DFT results

amorphous SiO2 surface with an OH density of 4.1 nm⁻², reaction Ru(tmm)(CO)3 → Ru(tmm)(CO)2* + CO (Ru(tmm)(CO)3 = tricarbonyl(trimethylenemethane)ruthenium) at a full inhibitor layer of phenol (bound by phenol + OH* → C6H5O* + H2O; 4.1 per nm²), less one molecule per cell,, cell footprint 1.45 nm², gas pressure set to 10 Pa
functional: transition-state theory on HSE06-D3(BJ)//r2SCAN+rVV10
remark: not checked against measurements; from a constrained structure, not a true saddle; one patch of a glass that a learned potential made; the constraint may raise the top; the slab has a lower form; with estimated vibrations
log10 of the forward rate constant from the adsorbed state (s⁻¹) at 250 °C: -15.6

pristine (100) surface of TiN, reaction Ru(cymene)(chd) → Ru(cymene)* + chd* (Ru(cymene)(chd) = (1,3-cyclohexadiene)(p-cymene)ruthenium) at a full inhibitor layer of aniline (bound by aniline → C6H6N* + ½ H2; 4.5 per nm²), cell footprint 1.78 nm², gas pressure set to 10 Pa
functional: transition-state theory on rev-vdW-DF2//r2SCAN+rVV10
remark: not checked against measurements; a surface atom is drawn up, over an unknown barrier; from a constrained structure, not a true saddle; with estimated vibrations
log10 of the forward rate constant from the adsorbed state (s⁻¹) at 250 °C: -46.9

amorphous HfO2 with 6.7 OH per nm², reaction Hf(NMe2)4 → HfC8H24N4(H)* (in which the surface's O-H bond parts, with what it took from the surface in brackets; Hf(NMe2)4 = tetrakis(dimethylamido)hafnium) at a full inhibitor layer of (3-aminopropyl)triethoxysilane (bound by APTES + H* → SiC7H18NO2* + C2H6O; 1.7 per nm²), less one molecule per cell,, 1.19 nm² cell, gas at 10 Pa
functional: transition-state theory on HSE06-D3(BJ)//r2SCAN+rVV10
remark: not checked against measurements; from a constrained structure, not a true saddle; one patch of a glass that a learned potential made; the reference layer relaxed to a lower form; with estimated vibrations
log10 of the forward rate constant from the adsorbed state (s⁻¹) at 250 °C: 9.1

bare W(110) surface, reaction [C4H9S]* + Hf(MeCp)2Me(OMe) → Me* + [C4H9S]Hf(MeCp)2(OMe) (Hf(MeCp)2Me(OMe) = methoxo(methyl)bis(methylcyclopentadienyl)hafnium) at a full inhibitor layer of butanethiol (bound by BuSH → C4H9S* + ½ H2; 6.1 per nm²), cell footprint 1.48 nm², gas pressure set to 10 Pa
functional: transition-state theory on rev-vdW-DF2//r2SCAN+rVV10
remark: not checked against measurements; an inhibitor lifts off the surface, over an unknown barrier; from a constrained structure, not a true saddle; with estimated vibrations
log10 of the forward rate constant from the adsorbed state (s⁻¹) at 250 °C: -75.2

β-Si3N4(0001) with 6.0 Si-H and 6.0 NH per nm², reaction Si-H* + Ru(dmbd)(CO)3 → Si-Ru(CO)3(dmbd·H)* (Ru(dmbd)(CO)3 = tricarbonyl(2,3-dimethylbutadiene)ruthenium), 1.50 nm² cell, gas at 10 Pa
functional: transition-state theory on optB88-vdW//r2SCAN+rVV10
remark: r2SCAN+rVV10 missed its lab check on sticking probabilities; with estimated vibrations
log10 of the forward rate constant from the adsorbed state (s⁻¹) at 250 °C: -5.8

bare Ru(0001), reaction Ru(tmm)(CO)3 → Ru(tmm)(CO)3* (between the inhibitors; Ru(tmm)(CO)3 = tricarbonyl(trimethylenemethane)ruthenium) at a full inhibitor layer of (dimethylamino)dimethyl(octyl)silane (bound by SiMe2(nOct)(NMe2) → SiC12H28N* + ½ H2; 1.9 per nm²), less one molecule per cell,, 1.57 nm² cell, gas at 10 Pa
functional: transition-state theory on optB88-vdW//r2SCAN+rVV10
remark: not checked against measurements; from a constrained structure, not a true saddle; the reference layer relaxed to a lower form; the top may be a constrained point on the way into the layer; with estimated vibrations
log10 of the forward rate constant from the adsorbed state (s⁻¹) at 250 °C: 8.8

H/Si0.5Ge0.5(100)-(2×1) (two H per dimer, one on each atom), reaction Ge-H* + Si3H8 → Ge-SiH2(SiH3)* + SiH4, cell footprint 1.22 nm², gas pressure set to 10 Pa
functional: transition-state theory on rev-vdW-DF2//r2SCAN+rVV10
remark: this method missed its lab check on sticking probabilities; one random arrangement of the alloy; with estimated vibrations
log10 of the forward rate constant from the adsorbed state (s⁻¹) at 250 °C: -4.9

native oxide of Co metal (wurtzite CoO(0001) model, 5.7 bridging OH groups per nm²), reaction O-H* + HfCl4 → O-HfCl3* + HCl at a full inhibitor layer of (dimethylamino)trimethylsilane (bound by SiMe3(NMe2) + H* → SiC3H9* + C2H7N; 2.8 per nm²), cell footprint 1.40 nm², gas pressure set to 10 Pa
functional: transition-state theory on optB88-vdW//r2SCAN+rVV10
remark: not checked against measurements; from a constrained structure, not a true saddle; the inhibitors move aside, over an unknown barrier; the top may be a constrained point on the way into the layer; this method nearly closes the oxide's gap; with estimated vibrations
log10 of the forward rate constant from the adsorbed state (s⁻¹) at 250 °C: -5.7